## Zr2Ir2BiSb (space group P3m1)
r²SCAN+D4, at 300 K with vibrations results
equilibrium volume at room temperature (r2SCAN + phonons): 21.69 A^3/atom